r2SCAN+U predicts that PbZnCoF6 in P-31c has an electron effective mass of 12.00 electron masses. r2SCAN+U gives AgNiCrF6 in P-31c, No. 163 an electron effective mass of 3.30 electron masses. DFT-r2SCAN predicts that TlNbV2O8 in Pnma, No. 62 has an electron effective mass of 2.50 electron masses. r2SCAN+rVV10 predicts that TlBiCdCl6 in P-31c has an electron effective mass of 1.10 electron masses. r2SCAN+rVV10 predicts that Na2BaBr4 in Cmcm, No. 63 has an electron effective mass of 0.68 electron masses. r2SCAN+rVV10 predicts that LiAlP2S6 in C2/c has an electron effective mass of 0.97 electron masses. r2SCAN+rVV10 gives C20H24CdCl2N8 in P-1, No. 2 an electron effective mass of 5.60 electron masses. DFT-r2SCAN gives Sr2AlO3F in P4/nmm an electron effective mass of 0.58 electron masses. r2SCAN+rVV10 predicts that Rb2Ac2HfS6 in C2/m, No. 12 has an electron effective mass of 0.79 electron masses. DFT-r2SCAN gives CeAl4C4 in I4/m an electron effective mass of 4.10 electron masses. r2SCAN+rVV10 gives K3Ce2PuTe6 in C2/m, No. 12 an electron effective mass of 44.00 electron masses. DFT-r2SCAN gives CaScPu2O8 in Pmmn, No. 59 an electron effective mass of 18.00 electron masses. r2SCAN+rVV10 gives KInSe in Cmcm an electron effective mass of 0.13 electron masses. r2SCAN+rVV10 gives NaOsCl6 in P4_2/m, No. 84 an electron effective mass of 7.70 electron masses. r2SCAN+rVV10 gives KNaCuBr4 in P-1, No. 2 an electron effective mass of 2.00 electron masses. r2SCAN+rVV10 predicts that Sr3InP3 in Pnma has an electron effective mass of 0.37 electron masses. r2SCAN+U predicts that Mn3O2(BO3) in Pbam, No. 55 has an electron effective mass of 1.80 electron masses. r2SCAN+U gives CaFeGaO4 in Cmcm, No. 63 an electron effective mass of 9.40 electron masses. HSE06 with spin–orbit coupling gives BeZnGe2As4 in I-42m, No. 121 an electron effective mass of 0.14 electron masses. r2SCAN+rVV10 predicts that RhF4 in Cmmm has an electron effective mass of 33.00 electron masses. DFT-r2SCAN predicts that RaZn2As2 in I4/mmm, No. 139 has an electron effective mass of 0.25 electron masses. r2SCAN+rVV10 gives K3MnZr2Te6 in C2/m an electron effective mass of 1.10 electron masses. r2SCAN+U predicts that Sr2InWO6 in P2_1/c, No. 14 has an electron effective mass of 4.40 electron masses. DFT-r2SCAN gives Ag2CdGaF8 in P2/m, No. 10 an electron effective mass of 10.00 electron masses. r2SCAN+U+rVV10 predicts that In2TiF6 in C2/m, No. 12 has an electron effective mass of 3.40 electron masses. DFT-r2SCAN predicts that Na2BaNiH8 in P-3m1, No. 164 has an electron effective mass of 0.60 electron masses. r2SCAN+rVV10 predicts that Fr2AgAlI6 in Fm-3m, No. 225 has an electron effective mass of 0.16 electron masses. r2SCAN+U predicts that CoPaO4 in P4/nbm, No. 125 has an electron effective mass of 7.90 electron masses. DFT-r2SCAN predicts that SmTbO2Te in I4mm has an electron effective mass of 2.40 electron masses. r2SCAN+U gives CuFeTeO6 in P4_2nm, No. 102 an electron effective mass of 0.69 electron masses. DFT-r2SCAN predicts that K3EuGe2O7 in P63/mmc has an electron effective mass of 6.70 electron masses. DFT-r2SCAN predicts that CeZnAsN in R-3m, No. 166 has an electron effective mass of 3.80 electron masses.